| Formula | Symmetry | System | Method | Remark | Density of electronic states g(E) within roughly 0.4 eV on either side of the Fermi level [states/eV per atom] |
|---|---|---|---|---|---|
| AgPSe | Pnma | - | HSE | doubtful: the average over energy may be far from the value at the Fermi level itself, and can even change the other way | 0.061 |
| Al4PtRh2 | R-3m | - | r²SCAN | - | 0.261 |
| PbPt10Sn | Pmmm | 1/1 SL | HSE | - | 0.623 |
| Cs5KAs2 | P-6m2 | - | LDA | - | 0.522 |
| Al6TiZr | P4/nmm | 2/2 SL | r²SCAN+rVV10 | - | 0.297 |
| FeRuSi4 | P4/mmm | 1/1 SL | rMS-RPBEl | - | 0.328 |
| CuInPdZr | P4_2/mmc | - | LDA | - | 0.441 |
| D022 Al3Nb | - | - | HSE | - | 0.113 |
| MnZr4 | I4/m | - | BEEF-vdW | - | 1.181 |
| AgAuTa6 | P4/mmm | 1/1 SL | HSE | - | 0.709 |
| SeSnTe | P3m1 | 3/3 SL | optPBE-vdW | - | 0.420 |
| GaHfInTi | P4mm | - | MVS | - | 0.653 |
| HfTiV6 | P2_1/m | 2/2 SL | r²SCAN | - | 1.492 |
| AsBiLu4Sb2 | R-3m | 1/1 SL | r²SCAN | - | 0.141 |
| B2CNiPtY | Cmme | 1/1 SL | WC | - | 0.378 |
| GeSiTiZr | Pmm2 | 2/2 SL | GGA-PBEsol | - | 0.570 |
| Cu2PdAuSn2 | P4/nmm | 2 + 2 superlattice | GGA-PBEsol | - | 0.326 |
| Ag2BaGe2 | I4/mmm | - | WC | - | 0.371 |
| Al4Ru6TiW | Pmmm | 1/1 SL | LAK | - | 0.420 |
| Ba2BiN6Sc | P4/mmm | 2/2 SL | LDA | - | 1.028 |
| B2 AlRh | Pm-3m | - | MS2 | - | 0.322 |
| S4Se3Sn2TeZr2 | P3m1 | 4/4 SL | r²SCAN+D3(BJ) | - | 0.167 |
| GaNiPdSiSr | P4/nmm | 1/1 SL | r²SCAN | - | 0.541 |
| Se4TiZr | C2/m | - | rVV10 | - | 0.306 |